Calculated properties

LAK ΔSCF on r2SCAN geometries gives an O atom (neighbours Zn at 1.95 Å (which has 4 O), Zn at 2.00 Å (4 O), Zn at 2.02 Å (4 O), Zn at 2.12 Å (3 O); 3.7 Å from the defect) at an O vacancy (charge 0; the missing O was bonded to 2 In and 2 Zn; nearest metals In at 1.4 Å, Zn at 2.1 Å, In at 2.7 Å, Zn at 3.2 Å and Zn at 3.3 Å) in amorphous indium zinc oxide with an atomic In:Zn ratio of 1:3 (remark: not checked against measurements; a learned potential made the glass; includes a lasting rearrangement of the glass) an O 1s chemical shift in binding energy, referenced to the average of all O sites in the defect-free film of 0.13 eV. RPBE//r2SCAN+rVV10 gives the etch step (*O)3Si(OH) + HCl(g) → (*O)2SiCl(OH) + *OH (HCl breaking the Si-O back bond) on a-SiO2 (1.4 free OH nm⁻²) (at the Si atom initially coordinated to four O atoms at 1.62, 1.64, 1.64 and 1.66 Å, breaking the 1.66 Å bond, 1.45 nm² supercell) (remark: not checked against measurements; one patch of a glass that a learned potential made; one site of one small amorphous model; the surface is metastable, as it has a lower form) a pre-reaction adsorption energy (negative = favorable) of 0.14 eV. rev-vdW-DF2 predicts that the reaction Zn(Me-amd)* → Zn* + Me-amd* on Rh(111) (Me-amd: N,N'-dimethylacetamidinate) has a breaking Zn-N bond distance at the TS of 2.41 angstrom, a magnitude of the TS imaginary frequency with the slab atoms held fixed of 48 1/cm, a net charge on the adsorbate at the saddle point (Bader partitioning) of 0.07 e and a change in forward activation energy on including zero-point energy of -0.01 eV. r2SCAN predicts that an O atom (bonded to 1 In, 1 Ga and 1 Zn; 3.82 Å from the defect) at interstitial H (charge -1; as a hydroxyl; nearest metals Ga at 2.3 Å, Zn at 2.6 Å, Ga at 2.7 Å, Ga at 3.0 Å and In at 3.6 Å) in amorphous InGaZnO4 of low density (5.24 g/cm³) (remark: not checked against measurements; a learned potential made the glass; metals trap two of the electrons, and in HSE06 such forms are almost never as stable as charge +1; without the cell's charged background, about 0.2 eV higher per unit of positive charge; with the core hole its sign may differ) has an initial-state ΔBE(O 1s) vs. the O mean in the defect-free film of -0.45 eV and an initial-state O 1s core-level shift (CLS) from the same atom's binding energy in the pristine structure of -1.08 eV.